Simulation summary

- Sc3O (space group P-3m1, #164): a learned potential, Reuss's bound at 300 K, on a structure that the potential relaxed and DFT didn't MLFF Reuss bound on the bulk modulus at T = 300 K 76.5 GPa
- ordered NiGe0.5Si0.5 (space group Pmn21, #31): a learned potential, Reuss's bound at 300 K, on a structure that the potential relaxed and DFT didn't MLFF Reuss bound on the bulk modulus at T = 300 K 153.4 GPa
- Li3Zr2Ir4Te12 (space group P2/m, #10): a learned potential, Reuss's bound at 300 K, on a structure that the potential relaxed and DFT didn't MLFF Reuss bound on the bulk modulus at T = 300 K 36.6 GPa
- GdSc15O24 (space group R-3, #148): a learned potential, Reuss's bound at 300 K, on a structure that the potential relaxed and DFT didn't MLFF Reuss bound on the bulk modulus at T = 300 K 177.2 GPa